Simulation summary

boron nitride (space group P63mc), hexagonal wurtzite, shear plane (10-10), shear direction [-12-10], cell otherwise free to deform by DFT-r2SCAN => strain normal to the plane (at 21% shear strain) 3.2 %, strain normal to the plane (at 22.8% shear strain) 3.6 %, strain normal to the plane (at 23.6% shear strain) 3.9 %